Calculated properties

Formula; Space group; Case; Functional; Remark; Result
CrSb3S8; R-3m; -; mBEEF; doubtful: it includes the strain energy of another functional's geometry; energy of formation -0.30 eV per atom
TiW2Mn; P4/nmm; (100) surface, 8.6 Å film; DFT-PBEsol; -; work function 4.75 eV
Cu2AgNi; R3m; -; MACE-MPA-0 (machine-learned potential); -; bulk modulus 125 GPa
RuCuAl4; P4/mmm; neutral Cu-on-Ru antisite, 24-atom cell, from the pure elements; DFT-r2SCAN; -; defect formation energy 0.31 eV
Ti2HfC2N; P3m1; -; DFT-HSE06; doubtful: it includes the strain energy of another functional's geometry; energy of formation -1.31 eV per atom
Sn2In3RhSc3 (10-10) surface; P-62m; 19.0 Å thick film; rev-vdW-DF2; -; density of states within about 0.2 eV of the Fermi level 0.437 states/eV per atom
SrCaIrGaO6; Cm; -; DFT-r2SCAN; -; "density 6.883 g/cm³; mean distance to the nearest neighbour 2.055 Å; lattice constant a 9.488 Å; lattice constant b 5.476 Å; lattice constant c 5.549 Å; β of the conventional cell 125.6 °"
La2Ir3PtSn4; P-4m2; neutral La vacancy, 30-atom cell; DFT-PBEsol; -; density of states within about 0.4 eV of the Fermi level 0.660 states/eV per atom
AlPt7; Fm-3m; Ga on the Al site (Ga_Al), 1 of 4 replaced; DFT-HSE06; -; substitution energy 0.88 eV
double perovskite OsFeCa2O6 (010) surface; -; 11.0 Å thick film; DFT-r2SCAN; -; "mean distance to the nearest neighbour 2.000 Å; distance between the film's outermost nuclei 10.24 Å; shortest distance between two atoms 1.783 Å"
Ni2LaMgAs2; C2/m; In on the Mg site (In_Mg), 1 of 4 replaced; DFT (LDA); doubtful: it includes the strain energy of another functional's geometry; substitution energy 1.09 eV
ZnHg2Cd2S5 (100) surface; I-4m2; 8.1 Å thick film; rev-vdW-DF2; doubtful: it includes the strain energy of another functional's geometry; surface energy 0.43 J/m²
Ga2NbTa3; Amm2; -; PET-OMAD-S (machine-learned potential); -; bulk modulus 170 GPa
AgPt2Ru3 (010) surface; Cm; 5.4 Å thick film; DFT-r2SCAN; -; work function 4.88 eV
Y2C3N6; C2/m; Ag on the Y site (Ag_Y), 1 of 6 replaced; DFT-r2SCAN; -; "lattice constant a 14.34 Å; lattice constant b 3.783 Å; lattice constant c 5.264 Å; change in volume per atom 0.812 %"
MoReS4; Cm; sheet, 1 layer; HSE06+D3(BJ); -; calculated smallest direct gap 1.282 eV